CaIrO3-type MgSiO3, +2.4% uniaxial deformation along [100]
functional: r²SCAN
strain energy: 8.182 meV atom⁻¹
uniaxial stress σ (positive in tension): 13.65 GPa

LaAgW2O8 [I-4], +1.5% uniaxial strain along [110], other dimensions held
functional: HSE06
mean nearest-neighbor separation: 1.911 Å
shortest Ag nearest-neighbour distance: 2.569 Å
longest Ag–X distance (X = first-shell neighbor): 2.704 Å

Eu2MnH6 [P-3m1]
functional: PBEsol
mean atomic volume: 9.5 Å³/atom

Ta-Cr compound Ta5Cr4 [I4/mmm]
functional: SevenNet-0 (machine-learned potential)
elastic stiffness coefficient c11: 241.9 GPa
elastic stiffness coefficient c12: 203.2 GPa
elastic stiffness coefficient c13: 205.3 GPa
elastic stiffness coefficient c33: 293.3 GPa
elastic stiffness coefficient c44: 20.48 GPa